Calculated properties

formula, system, theory, remark, oxygen–carbon bond length [Å], oxygen–silicon bond length [Å], z coordinate relative to the highest non-hydrogen atom of the slab without adsorbate [Å]
amorphous SiO2 with 4.1 Si-CH3 per nm², "O atom (in a molecule with no bond to the surface; bonded to C and Si; one of 3 alike) of intact adsorbed Si(nPr)(OMe)3, coverage 0.69 per nm²", r²SCAN+rVV10, "one small patch, and a learned potential made the glass", 1.42, 1.63, 2.1